An O atom (bonded to 3 Ga; 2.63 Å from the defect) at an O vacancy holding one H (charge +1; as H on metal; the missing O was bonded to 1 Ga and 2 Zn; nearest metals Ga at 1.7 Å, Zn at 2.2 Å, Zn at 2.3 Å, Ga at 3.2 Å and Ga at 3.4 Å) in InGaZnO4 in the amorphous phase was studied in LAK on r2SCAN geometries (remark: such values missed their lab check; a learned potential made the glass), where its nuclear quadrupole coupling constant C_Q of ¹⁷O equals 3.59 MHz.